crystal, space group, case, theory, remark, result
Cd₄SSeTe₂, "I-42m, No. 121", -, r²SCAN, -, refractive indices for light polarised (across c) 2.627; refractive indices for light polarised (along c) 2.622
N₅Ta₄, "I4/m, No. 87", "Ta 4f XPS peak, reference: tantalum, in space group 229", r²SCAN, -, binding energy from the Fermi level 24.01 eV; binding energy shift 2.41 eV; initial state part of the shift 2.29 eV; screening part of the shift 0.12 eV
AsIn₃S₃, "Cm, No. 8", hole-type charge carriers, r2SCAN + SOC, "The undoped crystal's own electrons and holes change the coefficient by 10 μV/K or more up to 10¹⁹ per cm³ at 900 K, and the second set's often at heavier doping and lower temperature too. Those values hang on the gap, and on giving electrons and holes the same relaxation time. r2SCAN usually makes a gap too narrow. HSE06 gives these bands a gap of 1.25 eV", Seebeck coefficient at 900 K (doping 1e+18 per cm³) 160 μV/K; Seebeck coefficient at 900 K (doping 1e+19 per cm³) 472 μV/K; Seebeck coefficient at 900 K (doping 1e+20 per cm³) 285 μV/K; Seebeck coefficient at 900 K (doping 1e+21 per cm³) 86 μV/K
O₂SScY, "P4mm, No. 99", -, r²SCAN, -, strongest Raman line 572 cm-1; strongest Raman line percent of area 27; strongest Raman line efficiency 140 ×10⁻⁹ per cm per sr; total Raman efficiency 500 ×10⁻⁹ per cm per sr; mean electronic permittivity 4.56
CaTi4O9, P4/n, at 300 K, r²SCAN, -, lattice thermal conductivity (a) 6.2 W/(m K); lattice thermal conductivity (b) 6.2 W/(m K); lattice thermal conductivity (c) 4.1 W/(m K)
Cd₄S₃Se, "Pmn2₁, No. 31", -, r2SCAN+rVV10, -, spontaneous polarisation 51.9 μC/cm²; switching barrier upper bound 75.6 meV/atom; polar well depth upper bound 75.6 meV/atom; ideal switching field upper bound 21.6 MV/cm; non-polar reference's energy above the crystal 75.6 meV/atom
Ba₃IrMn₂O₉, "R-3m, No. 166", -, r2SCAN+U, without LO-TO splitting, highest zone-center phonon 657 cm-1
Zn5In2S8, I-4m2, -, r²SCAN, -, mean on site force constant (Zn) 106 N/m; mean on site force constant (In) 169 N/m; mean on site force constant (S) 144 N/m
Al₆MgO₁₀, "Cm, No. 8", -, r²SCAN, without LO-TO splitting, highest zone-center phonon 923 cm-1
Zr3WN6, Cmc21, -, r²SCAN, -, elastic constant (C44) 51.2 GPa; elastic constant (C55) 61.1 GPa; elastic constant (C66) 61.6 GPa
CuAl2-type FeGe₂, -, -, r²SCAN, -, rms displacement along one axis at 298 K (Fe) 0.065 Å; rms displacement along one axis at 298 K (Ge) 0.078 Å
Nb₈O₁₄Sr, "Pbam, No. 55", -, r²SCAN, -, mean phonon frequency (Sr) 90 cm-1; mean phonon frequency (Nb) 243 cm-1; mean phonon frequency (O) 429 cm-1
BaCuF₇Mg, "P2₁/c, No. 14", T = 600 K, r²SCAN, -, lattice thermal conductivity 1.4 W/(m K); isotopically pure lattice thermal conductivity 1.4 W/(m K); lattice thermal conductivity in 100 nm grains 1.3 W/(m K); lattice thermal diffusivity 0.46 mm²/s; isochoric heat capacity 3.11 MJ/(m³ K); heat capacity weighted anharmonic linewidth percent of frequency 5.3
AgScSnS4, Imma, holes, r2SCAN + SOC, "The undoped crystal's own electrons and holes change the coefficient by 10 μV/K or more up to 10¹⁹ per cm³ at 600 K and up to 10²⁰ at 900 K, and the second set's often at heavier doping and lower temperature too. Those values, of which some even have their sign reversed, hang on the gap, and on giving electrons and holes the same relaxation time. r2SCAN usually makes a gap too narrow. HSE06 gives these bands a gap of 0.92 eV", Seebeck coefficient at 300 K (doping 1e+18 per cm³) 550 μV/K; Seebeck coefficient at 300 K (doping 1e+19 per cm³) 355 μV/K; Seebeck coefficient at 300 K (doping 1e+20 per cm³) 177 μV/K; Seebeck coefficient at 300 K (doping 1e+21 per cm³) 74 μV/K
Gd₃NOSe₂, "C2/m, No. 12", T = 600 K, r²SCAN, -, lattice thermal conductivity within one 100 nm grain (a) 1.3 W/(m K); lattice thermal conductivity within one 100 nm grain (b) 2.3 W/(m K); lattice thermal conductivity within one 100 nm grain (c) 1.1 W/(m K)
AlCuGeTe₄, "I-4, No. 82", -, r2SCAN+rVV10, -, vibrational free energy (50 K) 26 meV/atom; vibrational free energy (100 K) 20 meV/atom; vibrational free energy (200 K) -5 meV/atom; vibrational free energy (298 K) -41 meV/atom; vibrational free energy (600 K) -195 meV/atom; vibrational free energy (1000 K) -457 meV/atom